First-principles data

- TlPrTe₂ (thallium praseodymium telluride) (#166): r²SCAN and r²SCAN+rVV10 highest polar LO phonon frequency 160 cm^-1
- 2H-silver gallate (#194): r2SCAN meta-GGA highest polar LO phonon frequency 687 cm^-1
- melilite-type Pr₂Be₂GeO₇: r2SCAN meta-GGA highest polar LO phonon frequency 1005 cm^-1
- BaCu₂SiSe₃S (#1): r²SCAN and r²SCAN+rVV10 highest polar LO phonon frequency 518 cm^-1
- Ba₂FeSbO₆ (#225): r²SCAN+U and HSE06 highest polar LO phonon frequency 679 cm^-1
- BaZnSnF₆ (barium zinc tin fluoride) (#143): r2SCAN meta-GGA highest polar LO phonon frequency 471 cm^-1
- BiGaTe (bismuth gallium telluride) (#8): r²SCAN and r²SCAN+rVV10 highest polar LO phonon frequency 235 cm^-1
- lanthanum oxyselenide (#139): r2SCAN meta-GGA highest polar LO phonon frequency 549 cm^-1